Calculated properties

| Compound | Case | Theory | Result |
|---|---|---|---|
| the second intermediate in the aqueous oxidation of the Si-Si bond of SiH2(OH)-SiH(SiH3)2 (a cluster model of silicon) by H2O2 | 3 further explicit waters, etchant at 1 mol/L, multistep oxidation; at this point: adduct | ωB97M-V/SMD//B3LYP-D4 | Si(central)–Si(leaving) Wiberg index 0.95; central Si atomic charge (IAO) 0.83 e; leaving Si atom charge (IAO) -0.02 e |
| first transition state in the aqueous cleavage of the Si-Si bond of SiF3-SiH3 (a cluster model of silicon) by water | 3 further explicit waters, in pure water, associative path; at this point: Si-O forms and H transfer | ωB97M-V/SMD//B3LYP-D4 | Si(central)–Si(leaving) Wiberg index 0.91; central Si atomic charge (IAO) 1.67 e; leaving Si atom charge (IAO) 0.31 e; Wiberg index of the developing Si···O bond 0.23 |
| first intermediate in the aqueous cleavage of the Si-Si bond of Si(OH)3-SiH3 (a cluster model of silicon) by OH⁻ | 6 further explicit waters, etchant at 1 mol/L, associative path; at this point: adduct | ωB97M-V/SMD//B3LYP-D4 | Si(central)–Si(leaving) Wiberg index 0.86; central Si atomic charge (IAO) 1.52 e; leaving Si atom charge (IAO) 0.24 e |
| the second transition state in the aqueous oxidation of the Si-Si bond of Si(SiH3)(CH3)(OH)-SiH3 (a cluster model of silicon with carbon) by peracetic acid | 3 further explicit waters, etchant at 1 mol/L, multistep oxidation; at this point: Si-O forms, Si-Si breaks, O-O breaks and H transfer | ωB97M-V/SMD//B3LYP-D4 | Si(central)–Si(leaving) Wiberg index 0.72; central Si atomic charge (IAO) 0.97 e; leaving Si atom charge (IAO) 0.41 e |
| second transition state in the aqueous cleavage of the Si-Si bond of SiH3-SiH3 (a cluster model of silicon) by OH⁻ with N(CH3)4⁺ | 3 further explicit waters, etchant at 1 mol/L, its parts already together, associative path; at this point: Si-Si breaks | ωB97M-V/SMD//B3LYP-D4 | Si(central)–Si(leaving) Wiberg index 0.61; central Si atomic charge (IAO) 0.77 e; leaving Si atom charge (IAO) -0.02 e |
| the intermediate in the aqueous cleavage of the Si-Si bond of SiH(SiH3)(OH)-SiH3 (a cluster model of silicon) by HF | 3 further explicit waters, etchant at 1 mol/L, associative path; at this point: adduct | ωB97M-V/SMD//B3LYP-D4 | Si(central)–Si(leaving) Wiberg index 0.96; central Si atomic charge (IAO) 0.73 e; leaving Si atom charge (IAO) 0.35 e; new-bond Si–F Wiberg index 0.30 |
| the transition state in the aqueous oxidation of the Si-Si bond of SiH(SiH3)2-SiH3 (a cluster model of silicon) by H2O2 with H3O⁺ | 3 further explicit waters, etchant at 1 mol/L, its parts already together, one-step oxidation; at this point: 2 Si-O bonds form, Si-Si breaks, O-O breaks and 2 H transfers | ωB97M-V/SMD//B3LYP-D4 | Si(central)–Si(leaving) Wiberg index 0.76; central Si atomic charge (IAO) 0.03 e; leaving Si atom charge (IAO) 0.55 e; Wiberg index of the developing Si···O bond 0.15 |
| the second transition state in the aqueous oxidation of the Si-Si bond of SiHF-Si on an edge of a ten-atom cage cut from silicon and capped with H, as on a (100) face (a cluster model of silicon) by H2O2 | 3 further explicit waters, etchant at 1 mol/L, multistep oxidation; at this point: Si-O forms, Si-Si breaks, O-O breaks and 2 H transfers | ωB97M-V/SMD//B3LYP-D4 | Si(central)–Si(leaving) Wiberg index 0.69; central Si atomic charge (IAO) 0.94 e; leaving Si atom charge (IAO) 0.02 e |